rhombohedral Sr₇Pt₄Ag₂Sb₆Cl₂ (R-3m, no. 166) / r2SCAN+rVV10 / calculated VBM–CBM gap 0.00 eV
cubic Mn₄Rh₃Te₄ (P-43m, no. 215) / DFT (r2SCAN) / maximum magnetic moment on an individual atom 4.15 μ_B / spontaneous magnetization 0.89 T / magnitude of the spin polarization at the Fermi level 79 % / min(E_non-FM) − EFM 64 meV per magnetic atom
rhombohedral Ba₂RhPd(0001) surface (R-3m, no. 166) / DFT (r2SCAN) / surface energy 0.09 J/m²
CoNi2PtSi8 (P4/mmm), interstitial H / DFT (r2SCAN) / Δμ_tot of the cell upon incorporation of a single H atom 0.00 μ_B
orthorhombic gadolinium borate (GdBO₃) (Pnma, no. 62) / DFT (r2SCAN) / E_f -3.28 eV atom⁻¹
trigonal Li₇YZr₂N₆ (P-31m, no. 162), neutral V_N defect / DFT (r2SCAN) / change in total cell magnetization due to one vacancy 0.00 μ_B
monoclinic niobium oxytriiodide (NbOI₃) (C2, no. 5), (20-1)-oriented surface / r2SCAN+rVV10 / surface energy 0.13 J/m²
chalcopyrite-type zinc silicon phosphide(110) surface / DFT (r2SCAN) / surface energy 0.97 J/m²